DFT results

an individual Pt atom on the (0001) surface of Mg was studied in r²SCAN+rVV10 (remark: the adatom is metastable, as it's lower once it enters or rearranges the surface), where its shortest adatom–Mg bond length at the global-minimum site equals 2.45 Å, its perpendicular height over the clean surface's highest atom, in the most favorable site equals 1.38 Å and its abs(ms) of the adatom from Hirshfeld partitioning, lowest-energy adsorption site equals 0.00 μB.